DFT results

Crystal	Symmetry	Case	Method	Remark	Result
InGaAlP3	P3m1	-	GGA-PBEsol	-	lattice parameter a 3.954 Å; lattice parameter c 19.41 Å; ρ_calc 3.847 g/cc; mean nearest-neighbour (NN) spacing 2.384 Å; smallest first-neighbour distance of indium 2.481 Å; maximum distance from In to its first-shell neighbors 2.543 Å
MgZnTe2	P3m1	-	PET-OMat-S+D3(BJ) (machine-learned potential)	without LO-TO splitting	highest phonon wavenumber at q = 0 (without LO–TO splitting) 270 1/cm
Mn2P	P-62m	spins ferromagnetic	LAK	-	magnetization M 1.7 Bohr magnetons per atom
HfZrRe2Si2	Amm2	-2.25% uniaxial strain parallel to [100]	PET-OMAD-S (machine-learned potential)	-	strain-induced change in total energy 6.348 meV/atom; uniaxial stress (tension positive) -5.827 GPa